First-principles data

## amorphous oxide of In and Ga in the atomic ratio 3:1, O atom (neighbours Ga at 1.89 Å (which has 3 O), In at 2.21 Å (5 O), In at 2.29 Å (6 O), In at 2.37 Å (6 O); 2.66 Å from the defect) at an O vacancy (charge +1; the missing O was bonded to 3 In and 1 Ga; nearest metals Ga at 1.9 Å, In at 2.1 Å, In at 2.4 Å, In at 2.5 Å and In at 3.7 Å)
LAK on r²SCAN geometries results
remark: a learned potential made the glass; this form is never the stable one in HSE06
s-orbital spin population in the atom's PAW sphere: 0.006 electrons
p spin population ρ_p inside the atom's PAW sphere: 0.059 electrons

## amorphous InGaZnO4 (a-InGaZnO4), O atom (neighbours Ga at 1.84 Å (which has 3 O), In at 2.14 Å (6 O), In at 2.28 Å (6 O); 2.87 Å from the defect) at an O vacancy (charge +1; the missing O was bonded to 2 Ga and 1 Zn; nearest metals Ga at 1.8 Å, Ga at 1.8 Å, Zn at 2.4 Å, Ga at 3.9 Å and In at 3.9 Å)
LAK on r²SCAN geometries results
remark: a learned potential made the glass; this form is never the stable one in HSE06
s-orbital spin population in the atom's PAW sphere: 0.004 electrons
p spin population ρ_p inside the atom's PAW sphere: 0.077 electrons

## a-In–Ga–Zn–O with cation ratio In:Ga:Zn = 3:2:1, O atom (neighbours Ga at 1.84 Å (which has 3 O), Zn at 1.93 Å (4 O), In at 2.15 Å (5 O); 3.18 Å from the defect) at an O vacancy (charge +1; the missing O was bonded to 2 In, 1 Ga and 1 Zn; nearest metals Ga at 2.0 Å, Zn at 2.5 Å, In at 2.7 Å, In at 3.1 Å and In at 3.6 Å)
LAK on r²SCAN geometries results
remark: a learned potential made the glass; it may ionize in a larger cell; this form is never the stable one in HSE06
s-orbital spin population in the atom's PAW sphere: 0.008 electrons
p spin population ρ_p inside the atom's PAW sphere: 0.047 electrons

## a-In–Ga–Zn–O with cation ratio In:Ga:Zn = 1:2:1, H atom (neighbours Ga at 1.60 Å (which has 3 O), Ga at 2.20 Å (3 O), In at 2.23 Å (4 O); nearest O at 2.65 and 2.69 Å) at an O vacancy holding one H (charge 0; as H on metal; the missing O was bonded to 1 In, 2 Ga and 1 Zn; nearest metals Ga at 1.7 Å, In at 1.8 Å, Ga at 2.1 Å, Zn at 2.6 Å and Zn at 3.6 Å)
DFT (r2SCAN) results
remark: a learned potential made the glass; this form is never the stable one in HSE06
s-orbital spin population in the atom's PAW sphere: 0.031 electrons

## amorphous Ga2O3 (a-Ga2O3), H atom (neighbours Ga at 1.69 Å (which has 4 O), Ga at 1.72 Å (3 O); nearest O at 2.54 and 2.59 Å) at an O vacancy holding one H (charge 0; as H on metal; the missing O was bonded to 3 Ga; nearest metals Ga at 1.6 Å, Ga at 2.0 Å, Ga at 2.1 Å, Ga at 3.3 Å and Ga at 3.4 Å)
LAK on r²SCAN geometries results
remark: a learned potential made the glass; this form is never the stable one in HSE06
s-orbital spin population in the atom's PAW sphere: 0.024 electrons

## a-In–Ga–Zn–O with cation ratio In:Ga:Zn = 1:3:6, O atom (neighbours Ga at 1.94 Å (which has 5 O), Zn at 1.95 Å (3 O), Zn at 2.05 Å (5 O), In at 2.23 Å (6 O); 3.09 Å from the defect) at an O vacancy (charge +1; the missing O was bonded to 1 Ga and 3 Zn; nearest metals Zn at 1.8 Å, Zn at 2.1 Å, Zn at 2.3 Å, Ga at 2.7 Å and Zn at 2.9 Å)
HSE06 on r²SCAN geometries results
remark: a learned potential made the glass; this form is never the stable one in HSE06
s-orbital spin population in the atom's PAW sphere: 0.005 electrons
p spin population ρ_p inside the atom's PAW sphere: 0.041 electrons

## amorphous oxide of In and Zn in the atomic ratio 1:3, O atom (neighbours In at 2.15 Å (which has 5 O), In at 2.21 Å (5 O), In at 2.23 Å (6 O), In at 2.24 Å (6 O); 3.13 Å from the defect) at an O vacancy (charge +1; the missing O was bonded to 2 In and 2 Zn; nearest metals Zn at 1.8 Å, In at 2.1 Å, Zn at 2.2 Å, In at 2.9 Å and Zn at 3.0 Å)
LAK on r²SCAN geometries results
remark: a learned potential made the glass; it may ionize in a larger cell; this form is never the stable one in HSE06
s-orbital spin population in the atom's PAW sphere: 0.006 electrons
p spin population ρ_p inside the atom's PAW sphere: 0.055 electrons

## amorphous oxide of In and Ga in the atomic ratio 2:1, O atom (neighbours Ga at 1.84 Å (which has 3 O), Ga at 1.85 Å (4 O), In at 2.23 Å (5 O); 2.95 Å from the defect) at an O vacancy (charge +1; the missing O was bonded to 1 In and 2 Ga; nearest metals Ga at 1.8 Å, Ga at 2.1 Å, In at 2.3 Å, In at 3.1 Å and In at 3.5 Å)
HSE06 on r²SCAN geometries results
remark: a learned potential made the glass; it may ionize in a larger cell; this form is never the stable one in HSE06
s-orbital spin population in the atom's PAW sphere: 0.006 electrons
p spin population ρ_p inside the atom's PAW sphere: 0.042 electrons

## amorphous Ga-Zn oxide (Ga:Zn = 5:1), H atom (nearest O at 0.989 and 2.92 Å; its O has Ga at 1.90 Å (which has 5 O), Ga at 1.96 Å (4 O)) at an O vacancy holding two H (charge +1; as one H on metal and a hydroxyl; the missing O was bonded to 3 Ga; nearest metals Ga at 1.8 Å, Ga at 1.9 Å, Ga at 2.3 Å, Zn at 2.8 Å and Ga at 3.0 Å)
DFT (r2SCAN) results
remark: a learned potential made the glass; this form is never the stable one in HSE06
s-orbital spin population in the atom's PAW sphere: -0.002 electrons

## amorphous In-Ga-Zn oxide (In:Ga:Zn = 2:1:2), In atom (neighbours O at 2.04, 2.07, 2.09, 2.13 and 2.39 Å; nearest metal Zn at 3.04 Å; 4.72 Å from the defect) at an O vacancy (charge +1; the missing O was bonded to 1 In and 2 Ga; nearest metals Ga at 1.6 Å, Ga at 2.0 Å, In at 2.5 Å, Zn at 3.4 Å and Zn at 3.5 Å)
DFT (r2SCAN) results
remark: a learned potential made the glass; the structure isn't a minimum in HSE06; it may ionize in a larger cell; this form is never the stable one in HSE06
s-orbital spin population in the atom's PAW sphere: 0.001 electrons
p spin population ρ_p inside the atom's PAW sphere: 0.000 electrons
n_d↑ − n_d↓ in the atom's PAW sphere: 0.000 electrons

## amorphous oxide of In and Zn in the atomic ratio 2:1, In atom (neighbours O at 2.08, 2.13, 2.13, 2.18, 2.25 and 2.49 Å; nearest metal Zn at 3.09 Å; 5.25 Å from the defect) at an O vacancy (charge +1; the missing O was bonded to 1 In and 2 Zn; nearest metals Zn at 1.8 Å, In at 2.1 Å, Zn at 2.5 Å, In at 3.5 Å and In at 3.5 Å)
LAK on r²SCAN geometries results
remark: a learned potential made the glass; this form is never the stable one in HSE06
s-orbital spin population in the atom's PAW sphere: 0.001 electrons
p spin population ρ_p inside the atom's PAW sphere: 0.001 electrons
n_d↑ − n_d↓ in the atom's PAW sphere: 0.000 electrons

## amorphous oxide of Ga and Zn in the atomic ratio 2:1, Ga atom (neighbours O at 1.82, 1.84 and 1.88 Å; nearest metal Ga at 2.80 Å; 1.48 Å from the defect) at an O vacancy (charge +1; the missing O was bonded to 3 Ga; nearest metals Ga at 1.5 Å, Ga at 2.0 Å, Ga at 2.9 Å, Zn at 3.4 Å and Ga at 3.5 Å)
DFT (r2SCAN) results
remark: a learned potential made the glass; this form is never the stable one in HSE06
s-orbital spin population in the atom's PAW sphere: 0.051 electrons
p spin population ρ_p inside the atom's PAW sphere: 0.082 electrons
n_d↑ − n_d↓ in the atom's PAW sphere: 0.014 electrons

## amorphous oxide of In and Ga in the atomic ratio 1:2, O atom (neighbours Ga at 1.81 Å (which has 4 O), In at 2.05 Å (6 O), In at 2.09 Å (3 O); 3.72 Å from the defect) at an O vacancy holding one H (charge 0; as H on metal; the missing O was bonded to 2 In and 1 Ga; nearest metals Ga at 1.8 Å, In at 2.2 Å, In at 2.3 Å, Ga at 3.0 Å and Ga at 3.4 Å)
HSE06 on r²SCAN geometries results
remark: a learned potential made the glass; this form is never the stable one in HSE06
s-orbital spin population in the atom's PAW sphere: 0.009 electrons
p spin population ρ_p inside the atom's PAW sphere: 0.069 electrons

## a-In–Ga–Zn–O with cation ratio In:Ga:Zn = 2:1:3, Zn atom (neighbours O at 2.01, 2.01, 2.05 and 2.07 Å; H at 1.69 Å; nearest metal Ga at 2.86 Å; 1.69 Å from the defect) at interstitial H (charge 0; as H on metal; nearest metals Zn at 1.7 Å, Zn at 1.7 Å, Zn at 2.6 Å, Zn at 2.8 Å and Zn at 3.1 Å)
DFT (r2SCAN) results
remark: a learned potential made the glass; this form is never the stable one in HSE06
s-orbital spin population in the atom's PAW sphere: -0.007 electrons
p spin population ρ_p inside the atom's PAW sphere: -0.005 electrons
n_d↑ − n_d↓ in the atom's PAW sphere: 0.077 electrons

## amorphous In-Ga oxide (In:Ga = 1:5), In atom (neighbours O at 2.06, 2.09, 2.16, 2.17, 2.27 and 2.29 Å; nearest metal Ga at 2.92 Å; 6.08 Å from the defect) at an O vacancy holding one H (charge 0; as H on metal; the missing O was bonded to 3 Ga; nearest metals Ga at 1.8 Å, Ga at 2.1 Å, Ga at 2.3 Å, Ga at 3.2 Å and Ga at 3.3 Å)
HSE06 on r²SCAN geometries results
remark: a learned potential made the glass; it may ionize in a larger cell; this form is never the stable one in HSE06
s-orbital spin population in the atom's PAW sphere: 0.002 electrons
p spin population ρ_p inside the atom's PAW sphere: 0.000 electrons
n_d↑ − n_d↓ in the atom's PAW sphere: 0.000 electrons

## a-In–Ga–Zn–O with cation ratio In:Ga:Zn = 5:1:3, Zn atom (neighbours O at 1.96, 1.96 and 2.01 Å; nearest metal Zn at 2.65 Å; 1.84 Å from the defect) with the most spin in its sphere at an O vacancy (charge +1; the missing O was bonded to 3 In and 1 Zn; nearest metals Zn at 1.8 Å, In at 2.1 Å, In at 2.2 Å, In at 2.8 Å and Zn at 3.0 Å)
HSE06 on r²SCAN geometries results
remark: a learned potential made the glass; it may ionize in a larger cell; this form is never the stable one in HSE06
s-orbital spin population in the atom's PAW sphere: 0.057 electrons
p spin population ρ_p inside the atom's PAW sphere: 0.042 electrons
n_d↑ − n_d↓ in the atom's PAW sphere: 0.003 electrons

## a-In–Ga–Zn–O with cation ratio In:Ga:Zn = 1:4:1, In atom (neighbours O at 2.05, 2.10, 2.13, 2.18 and 2.18 Å; nearest metal Zn at 3.05 Å; 4.47 Å from the defect) at an O vacancy (charge +1; the missing O was bonded to 1 In and 2 Ga; nearest metals In at 1.4 Å, Ga at 1.8 Å, Ga at 3.2 Å, Ga at 3.3 Å and Ga at 3.4 Å)
HSE06 on r²SCAN geometries results
remark: a learned potential made the glass; this form is never the stable one in HSE06
s-orbital spin population in the atom's PAW sphere: 0.001 electrons
p spin population ρ_p inside the atom's PAW sphere: 0.002 electrons
n_d↑ − n_d↓ in the atom's PAW sphere: 0.001 electrons

## a-In–Ga–Zn–O with cation ratio In:Ga:Zn = 5:1:6, In atom (neighbours O at 2.10, 2.13, 2.15, 2.17 and 2.20 Å; nearest metal In at 3.09 Å; 4.79 Å from the defect) at an O vacancy (charge +1; the missing O was bonded to 1 In and 3 Zn; nearest metals In at 1.6 Å, Zn at 2.0 Å, Zn at 2.2 Å, Zn at 2.6 Å and Zn at 3.0 Å)
HSE06 on r²SCAN geometries results
remark: a learned potential made the glass; this form is never the stable one in HSE06
s-orbital spin population in the atom's PAW sphere: 0.002 electrons
p spin population ρ_p inside the atom's PAW sphere: 0.001 electrons
n_d↑ − n_d↓ in the atom's PAW sphere: 0.001 electrons

## a-In–Ga–Zn–O with cation ratio In:Ga:Zn = 4:2:3, Ga atom (neighbours O at 1.84, 1.85 and 1.85 Å; nearest metal Zn at 3.01 Å; 1.9 Å from the defect) with the most spin in its sphere at an O vacancy (charge +1; the missing O was bonded to 1 In, 1 Ga and 2 Zn; nearest metals Ga at 1.9 Å, Zn at 2.2 Å, Zn at 2.2 Å, In at 2.9 Å and Ga at 3.2 Å)
DFT (r2SCAN) results
remark: a learned potential made the glass; this form is never the stable one in HSE06
s-orbital spin population in the atom's PAW sphere: 0.067 electrons
p spin population ρ_p inside the atom's PAW sphere: 0.091 electrons
n_d↑ − n_d↓ in the atom's PAW sphere: 0.008 electrons

## a-In–Ga–Zn–O with cation ratio In:Ga:Zn = 2:3:1, In atom (neighbours O at 2.11, 2.11, 2.12, 2.19 and 2.25 Å; nearest metal In at 3.14 Å; 2.17 Å from the defect) at an O vacancy (charge +1; the missing O was bonded to 3 In; nearest metals In at 1.7 Å, In at 2.2 Å, In at 2.3 Å, Ga at 3.1 Å and Zn at 3.4 Å)
HSE06 on r²SCAN geometries results
remark: a learned potential made the glass; this form is never the stable one in HSE06
s-orbital spin population in the atom's PAW sphere: 0.014 electrons
p spin population ρ_p inside the atom's PAW sphere: 0.009 electrons
n_d↑ − n_d↓ in the atom's PAW sphere: 0.006 electrons

## amorphous In-Ga-Zn oxide (In:Ga:Zn = 3:1:2), Zn atom (neighbours O at 1.92, 2.00, 2.05 and 2.05 Å; H at 1.90 Å; nearest metal Ga at 3.00 Å; 1.9 Å from the defect) at interstitial H (charge 0; as H on metal; nearest metals Zn at 1.9 Å, In at 2.1 Å, In at 2.4 Å, Zn at 2.8 Å and In at 3.3 Å)
HSE06 on r²SCAN geometries results
remark: a learned potential made the glass; the structure isn't a minimum in HSE06; this form is never the stable one in HSE06
s-orbital spin population in the atom's PAW sphere: -0.006 electrons
p spin population ρ_p inside the atom's PAW sphere: -0.005 electrons
n_d↑ − n_d↓ in the atom's PAW sphere: 0.042 electrons

## amorphous oxide of In and Zn in the atomic ratio 1:2, In atom (neighbours O at 2.11, 2.15, 2.17, 2.19 and 2.20 Å; H at 2.39 Å; nearest metal In at 3.28 Å; 2.39 Å from the defect) at interstitial H (charge 0; as H on metal; nearest metals Zn at 1.7 Å, In at 2.4 Å, Zn at 2.8 Å, In at 2.9 Å and Zn at 3.1 Å)
HSE06 on r²SCAN geometries results
remark: a learned potential made the glass; the structure isn't a minimum in HSE06; this form is never the stable one in HSE06
s-orbital spin population in the atom's PAW sphere: -0.004 electrons
p spin population ρ_p inside the atom's PAW sphere: 0.000 electrons
n_d↑ − n_d↓ in the atom's PAW sphere: 0.006 electrons

## a-In–Ga–Zn–O with cation ratio In:Ga:Zn = 3:1:1, Ga atom (neighbours O at 1.83, 1.84 and 1.88 Å; nearest metal Ga at 3.16 Å; 1.89 Å from the defect) with the most spin in its sphere at an O vacancy (charge +1; the missing O was bonded to 2 In, 1 Ga and 1 Zn; nearest metals Ga at 1.9 Å, In at 2.4 Å, In at 2.5 Å, Zn at 2.5 Å and In at 3.6 Å)
HSE06 on r²SCAN geometries results
remark: a learned potential made the glass; it may ionize in a larger cell; this form is never the stable one in HSE06
s-orbital spin population in the atom's PAW sphere: 0.081 electrons
p spin population ρ_p inside the atom's PAW sphere: 0.075 electrons
n_d↑ − n_d↓ in the atom's PAW sphere: 0.010 electrons

## amorphous oxide of In and Zn in the atomic ratio 1:5, Zn atom (neighbours O at 1.95, 2.01, 2.03 and 2.15 Å; nearest metal Zn at 2.79 Å; 3.93 Å from the defect) at interstitial H (charge 0; as H on metal; nearest metals Zn at 1.7 Å, Zn at 1.7 Å, Zn at 2.4 Å, Zn at 2.7 Å and Zn at 2.8 Å)
HSE06 on r²SCAN geometries results
remark: a learned potential made the glass; this form is never the stable one in HSE06
s-orbital spin population in the atom's PAW sphere: -0.002 electrons
p spin population ρ_p inside the atom's PAW sphere: 0.001 electrons
n_d↑ − n_d↓ in the atom's PAW sphere: 0.005 electrons